DFT results

| Compound | Symmetry | Method | Result |
|---|---|---|---|
| gadolinium titanate (Gd₂Ti₂O₇) | Cmc2₁, orthorhombic | r2SCAN and HSE06 | elastic constant (C11) 293 GPa; elastic constant (C12) 119 GPa; elastic constant (C13) 172 GPa; elastic constant (C22) 227 GPa; elastic constant (C23) 86.2 GPa; elastic constant (C33) 184 GPa |
| CaRu2P2 | I4/mmm | r2SCAN | resistivity rise at 300 K 0.38 % per K; resistivity at 77 K 2.8 μΩ cm; resistivity of 8nm wire along best of three axes at 300 K 33 μΩ cm; current weighted mean free path at 300 K 10 nm; Drude lifetime at 300 K 14 fs; electronic thermal conductivity by Wiedemann Franz at 300 K 38 W/(m K) |